DFT results

We ran a mean-field microkinetic model on optB88-vdW//rev-vdW-DF2 (worse than guessing on published processes) on thermal ALD of Ru on Ru(0001) from Ru(Me-amd)2(CO)2, then (CH3)2NNH2 (doses: 10 Pa for 2 s then 100 Pa for 10 s, with 5 s purges, Me-amd: N,N'-dimethylacetamidinate) (remark: this model missed its lab check; the model has no sink for the precursor's carbon, so any that stays limits growth; self-limited growth, with solid C favoured) and found that its net Ru atom uptake per ALD cycle at 300 °C is 0.79 atoms/nm² and its net Ru atom uptake per ALD cycle at 400 °C is 3.5 atoms/nm².
We ran a mean-field microkinetic model on RPBE//rev-vdW-DF2 (worse than guessing on published processes) on thermal ALD of RuSi on Ru/Si-terminated CsCl-type RuSi(110) from Ru(tmm)(CO)3, then SiH3CH3 (doses: 10 Pa for 2 s then 100 Pa for 10 s, with 5 s purges, tmm: trimethylenemethane) (remark: this model missed its lab check; the model has no sink for the precursor's carbon, so any that stays limits growth; no growth of RuSi, with solid C favoured; that may be false, as this functional puts deposition too far uphill) and found that its net Ru atom uptake per ALD cycle at 100 °C is 0.00 atoms/nm² and its net Si atom uptake per ALD cycle at 100 °C is 0.00 atoms/nm².